First-principles data

ZnHgIn4S8 (space group F-43m) / GGA-PBE / electron effective mass 0.08 m_e
Cs2AgInBr2Cl4 (space group I4/mmm) / DFT-LDA (remark: doubtful: the gap is so narrow that the bands may be inverted) / electron effective mass 0.22 m_e
Na5Li3O4 (space group P-43m) / GGA-PBE / electron effective mass 0.41 m_e
AlSe (space group C2/m), nanosheet, N = 3 layers / r2SCAN+D3(BJ) / electron effective mass 0.38 m_e
WMoSSe3 (space group Cm), nanosheet, N = 2 layers / PBE+D3(BJ) (remark: doubtful) / electron effective mass 0.59 m_e
K2MgCrF6 (space group I4/mmm) / GGA-PBE / electron effective mass 2.86 m_e
Ag6LiInS4 (space group I222) / GGA-PBEsol / electron effective mass 1.19 m_e
Mo2S3Se (space group Cm) / GLLB-SC (remark: doubtful) / electron effective mass 0.66 m_e
YScTa2O8 (space group P2) / GGA-PBE (remark: doubtful) / electron effective mass 1.81 m_e
Y2Sc2InN5 (space group C2/m) / GGA-PBEsol / electron effective mass 0.36 m_e
Sc2YInO6 (space group R3) / GGA-PBEsol / electron effective mass 0.53 m_e
Na4MoWO8 (space group F-43m) / GGA-PBEsol (remark: doubtful) / electron effective mass 7.35 m_e
Na3YIn2S6 (space group C2/m) / DFT-LDA (remark: doubtful) / electron effective mass 0.55 m_e
GaIn2P2As (space group Cm) / r²SCAN / electron effective mass 0.07 m_e
Cu3AgCl4 (space group P-43m) / revPBE / electron effective mass 0.29 m_e
HfSn3S4Se4 (space group Pm) / PBE+D3(BJ) / electron effective mass 0.49 m_e
Ge2SSe (space group P21/m), nanosheet, N = 2 layers / rev-vdW-DF2 (remark: doubtful) / electron effective mass 1.49 m_e
LaSi2TaO8 (space group I-4m2) / PW91 / electron effective mass 2.18 m_e
Ti4N4SO (space group Cm) / GGA-PBE / electron effective mass 1.01 m_e
SnGeSi6O16 (space group C2/m) / GGA-PBE / electron effective mass 0.41 m_e
MgCdZn2O4 (space group P2/m) / GGA-PBE / electron effective mass 0.19 m_e
BiSbTe3 (space group P21/m), nanosheet, N = 2 layers / PBE+D3(BJ) / electron effective mass 0.09 m_e
LaLuTaAsO8 (space group Cm) / GGA-PBEsol / electron effective mass 0.99 m_e
SnPbGe6S3Se5, nanosheet / r²SCAN (remark: doubtful: it relaxed to a cell whose proportions differ from the given one's by over 8%) / electron effective mass 0.38 m_e
H4SnN2F2 (space group C2/m), nanosheet, N = 2 layers / r²SCAN / electron effective mass 0.42 m_e
Ge2SnSiO8 (space group P1) / GGA-PBEsol / electron effective mass 0.58 m_e
K4ZnAsP (space group R3m) / r²SCAN / electron effective mass 0.28 m_e
La2OS2 (space group P21/c) / GGA-PBEsol / electron effective mass 1.27 m_e
Sb2Ge3O9 (space group P63/m), nanosheet, N = 2 layers / r2SCAN+rVV10 / electron effective mass 1.93 m_e
BiSb3S2Te4, nanosheet / GGA-PBEsol / electron effective mass 0.09 m_e
tetradymite (Bi2Te2S) (space group R-3m), sheet, 2 layers / LDA (VWN) / electron effective mass 0.08 m_e
SnSi3O8 (space group Immm) / r²SCAN / electron effective mass 0.36 m_e